{"formula": "H-saturated 4H-SiC(000-1), where each top C atom holds one H", "case": "etch step (*Si)3CH + F(g) → (*Si)3C• + HF(g) (F• taking H), surface unit cell of 0.98 nm²", "xc": "RPBE//r2SCAN+rVV10", "remark": "not checked against measurements; on the hexagonally stacked one of this polytype's two terraces", "energy of the separated products relative to the separated reactants [eV]": -1.72, "reaction energy to the adsorbed products, referenced to the separated reactants, excluding desorption [eV]": -1.98, "desorption energy of the volatile product [eV]": 0.27}
{"formula": "CH2C(CH)CH2(ads) → CH2C(C)CH2(ads) + H(ads) on Al-terminated Ni2Al3(10-11)", "xc": "optB88-vdW//rev-vdW-DF2", "remark": "not checked against measurements", "ΔrE for separately adsorbed species [eV]": 0.14}
{"formula": "the reaction Al(CH3CH(CH2)CH3)2(hfac)* → Al(CH3CH(CH2)CH3)2* + hfac* on Al/Cu-terminated θ-CuAl2(101)", "case": "hfac: hexafluoroacetylacetonate", "xc": "optB88-vdW//rev-vdW-DF2", "remark": "this method puts whole depositions too far uphill; the surface itself rearranges", "ΔrE for separately adsorbed species [eV]": 0.49}
{"formula": "clean Si0.75Ge0.25(001)-(2×1) surface of a layer commensurate with the silicon lattice (−1.0% in-plane strain)", "case": "reaction Se (adatom) + Si (top layer) → Se (top layer) + Si (adatom) (an adatom's exchange into the top layer), surface cell area 2.36 nm²", "xc": "RPBE//r2SCAN+rVV10", "remark": "not checked against measurements; a bare dimer is flat rather than buckled in some state; one random arrangement of the alloy", "ΔrE [eV]": 0.34}
{"formula": "hydroxylated rutile SnO2(110) with 4.7 on-top OH and 4.7 bridging OH per square nanometre", "case": "reaction O-H* + O-SnI3* → (O)2SnI2* + HI (later ligand exchange; following O-H* + SnI4 → O-SnI3* + HI; the grafted Sn is bonded to one O and one OH of the surface), surface cell area 1.29 nm²", "xc": "HSE06-D3(BJ)//r2SCAN+rVV10", "remark": "not checked against measurements; sensitive to the slab's thickness", "ΔE_rxn (separated products) [eV]": 1.57, "surface reaction energy excluding product desorption [eV]": 1.19, "desorption energy of the gas-phase product [eV]": 0.39}
{"formula": "AlClI3(ads) → AlClI2(ads) + I(ads) on Al-terminated NiAl(100)", "xc": "optB88-vdW//rev-vdW-DF2", "remark": "this method puts whole depositions too far uphill; an adsorbate has partly split", "ΔrE for separately adsorbed species [eV]": -0.11}
{"formula": "the reaction Zr(CH3)2(Cp)* → Zr(CH3)(Cp)* + CH3* on Si-terminated ZrSi2(021) (axes c < a < b)", "xc": "RPBE//rev-vdW-DF2", "remark": "this method puts whole depositions too far uphill", "ΔrE for separately adsorbed species [eV]": -1.02}
{"formula": "Ge(100)-(2×1), with one F on each dimer atom", "case": "etch step (*Ge)GeF3 + F2(g) → *GeF + GeF4(g) (F2 breaking the last Ge-Ge back bond; once the site has reacted with 2 F2), 1.28 nm² cell", "xc": "r2SCAN+rVV10", "remark": "not checked against measurements; may include the relief of strain in an etched pit", "E_rxn (non-interacting products minus non-interacting reactants) [eV]": -5.21}